Task: estimate the r2SCAN result for orthorhombic ScTaPt2 (Amm2, orthorhombic).
Answer: unscreened plasma frequency 3.57 eV, RMS Fermi velocity 3.61 ×10⁵ m/s, ρ0 × λ 15.1 ×10⁻¹⁶ Ω m², minimum plasma energy ħω_p 2.58 eV, maximum plasma frequency 4.85 eV and ρ × λ (best axis) 9.05 ×10⁻¹⁶ Ω m²

Task: estimate the r2SCAN result for monoclinic Co2Ni5Pd2 (C2/m, monoclinic).
Answer: net magnetization 0.9 μB/atom

Task: estimate the r2SCAN+rVV10 result for rhombohedral C9H21ClF3N3Si (R3c, rhombohedral).
Answer: ΔE_hull 133 meV per atom, cohesive energy 4.26 eV per atom and D_calc 1.56 g/cc

Task: estimate the r2SCAN result for Mg2Pd9Au (P4/mmm).
Answer: Pd-4d N(EF) per eV per Pd atom 1.03 and Au-5d N(EF) per eV per Au atom 0.12

Task: estimate the r2SCAN result for cubic Mg3GeN (Pm-3m, cubic).
Answer: mean atomic volume 15 Å³ per atom

Task: estimate the r2SCAN result for orthorhombic YAg2Zn5 (Immm, orthorhombic).
Answer: E_f -0.2 eV per atom

Task: estimate the r2SCAN result for MgB12C2 (C2/c).
Answer: effective mass of holes in the [101] direction 0.26 m₀, mh* along b 2.0 m₀ and effective mass of holes in the [10−1] direction 4.0 m₀

Task: estimate the r2SCAN result for cubic HfFe4Ir (F-43m, cubic).
Answer: R(450 nm) 54 %, R(550 nm) 60 %, R(633 nm) 63 % and R(650 nm) 63 %

Task: estimate the r2SCAN+U result for monoclinic Ni2GeF8 (C2/m, monoclinic).
Answer: conduction-band effective mass along b 3.5 m₀, electron effective mass at 9° from the c axis 5.5 m₀ and mn* at 9° to the bc-plane normal 21 m₀

Q: What does HSE06 give for orthorhombic FeAsP (Pmn2_1, orthorhombic)?
A: The calculated direct gap Eg^dir is 1.89 eV and the calculated E_gap with SO coupling is 1.39 eV.

Task: estimate the r2SCAN result for monoclinic Ba3Al10GeO20 (C2/m, monoclinic).
Answer: shear modulus G 73.3 GPa, Young's modulus of elasticity 186 GPa, Poisson ratio (ν) 0.27, D_calc 4.27 g/cc, inverse volume compressibility 136 GPa and AU 0.22

Q: What does r2SCAN give for CaPd2Au4 (I4/mmm)?
A: The calculated VBM–CBM gap is 0.0 eV.